ordered Cd0.5Hg0.5Te (P-6m2, hexagonal), at 0.5 GPa; PET-OMAD-S (machine-learned potential) (remark: doubtful: it relaxed to a cell whose proportions differ from the given one's by over 8%); volume: 32 A^3/atom
SnSe2 (stannic selenide), free-standing 2D crystal, +6% biaxial strain in its plane; PBE; average electron effective mass: 0.39 m_e
MnCoSn4 (I422), +2.25% biaxial strain in the (110) plane; PBE (remark: doubtful); cell length a: 6.622 Å; cell parameter along the c axis: 5.494 Å; density: 8.120 g/cm3; mean nearest-neighbour distance: 2.805 Å; minimum first-shell coordination distance d_min of Mn: 2.747 Å; longest Mn–neighbour distance in the first coordination sphere: 2.861 Å
Al2YSc3N6 (C2/m, monoclinic); PBEsol; mean bond length between the Y site and its 6 nearest neighbours: 2.306 Å
B1 rubidium hydride, -2% biaxial strain in the (001) plane; PBEsol; harmonic mean of the directional hole effective masses: 0.775 m_e; strain-induced change in total energy: 3.188 meV per atom; avg. in-plane stress (+ = tension): -0.736 GPa
cuprite (dicopper oxide); PBEsol; cell length a: 4.249 Å; density: 6.196 g/cm3; mean nearest-neighbour distance: 1.840 Å; minimum first-shell coordination distance d_min of Cu: 1.840 Å; longest Cu–neighbour distance in the first coordination sphere: 1.840 Å [measured: a = 4.269 Å (cubic), density 6 g/cm³ (cubic)]
Mn7CuC2 (P4/mmm, tetragonal); r2SCAN; total density of states (TDOS) at EF: 0.678 states/eV per atom; spin polarization ratio near the Fermi energy: 36.19 %; maximum spin magnetic moment on a single atom: 3.683 μB
AlAgOSe (Pmm2, orthorhombic); PBE+D3(BJ); longest Ag–neighbour distance in the first coordination sphere: 2.906 Å
MoSSe (P3m1, trigonal), -1.5% biaxial strain in the (0001) plane; GFN1-xTB (tight binding) (remark: doubtful: it relaxed to a cell whose proportions differ from the given one's by over 8%); strain-induced change in total energy: 4.630 meV per atom; avg. in-plane stress (+ = tension): -2.644 GPa
delafossite CuScO2 (R-3m, rhombohedral); PBE; average electron effective mass: 0.66 m_e
Co2Rh (C2/m, monoclinic); PBE; volume: 12 A^3/atom
B11 TiAg (P4/nmm); LAK; DOS near EF (about ±0.2 eV): 0.586 states/eV per atom; avg. Fermi velocity vF: 3.933 10⁵ m/s
ordered Ge0.5Si0.5O2 (I-4, tetragonal), +2.25% biaxial strain in the (001) plane; r2SCAN; calculated direct band gap: 5.436 eV
TiZrHfN3 (P3m1, trigonal), +2.4% biaxial strain in the (0001) plane; PBEsol; DOS near EF (about ±0.2 eV): 0.352 states/eV per atom; strain-induced change in total energy: 17.59 meV per atom; avg. in-plane stress (+ = tension): 10.65 GPa
ZrSi4CGe4 (R3m, rhombohedral), at 3 GPa; LDA; cell length a: 3.424 Å; cell parameter along the c axis: 52.66 Å; density: 4.716 g/cm3; mean nearest-neighbour distance: 2.229 Å; mean bond length between the Zr site and its 4 nearest neighbours: 2.766 Å
AgAuNi2 (P2/m, monoclinic); MACE-MPA-0 (machine-learned potential); bulk modulus B0: 138 GPa